Simulation summary

Calculations on an O atom (bonded to 1 In, 1 Ga and 1 Zn; 3.89 Å from the defect) at interstitial H (charge -1; as a hydroxyl; nearest metals In at 2.4 Å, In at 2.5 Å, Zn at 2.6 Å, Zn at 2.8 Å and Ga at 3.1 Å) in low-density a-InGaZnO₄ model with ρ = 5.24 g·cm⁻³ with r²SCAN (remark: such values missed their lab check; a learned potential made the glass; metals trap two of the electrons, and in HSE06 such forms are almost never as stable as charge +1; includes a lasting rearrangement of the glass) yield a ¹⁷O C_Q of 4.49 MHz and an EFG tensor asymmetry of 0.38.